DFT results

1. Y3Rh2Ga in P4/mmm: r2SCAN imaginary part of the interband dielectric function at 3 eV 10, imaginary part of the interband dielectric function at 5 eV 10
2. Hf4Ir2Cu3 in No. 164: r2SCAN imaginary part of the interband dielectric function at 3 eV 10, imaginary part of the interband dielectric function at 5 eV 12
3. Ni2Pt3Au in P4/mmm: r2SCAN imaginary part of the interband dielectric function at 0.5 eV 101, imaginary part of the interband dielectric function at 0.75 eV 58, imaginary part of the interband dielectric function at 1 eV 46, imaginary part of the interband dielectric function at 1.25 eV 33, imaginary part of the interband dielectric function at 1.5 eV 27, imaginary part of the interband dielectric function at 2 eV 20
4. Y3Cu3Ga8 in No. 12: r2SCAN imaginary part of the interband dielectric function at 0.5 eV 76, imaginary part of the interband dielectric function at 0.75 eV 52, imaginary part of the interband dielectric function at 1 eV 38, imaginary part of the interband dielectric function at 1.25 eV 35, imaginary part of the interband dielectric function at 1.5 eV 32, imaginary part of the interband dielectric function at 2 eV 26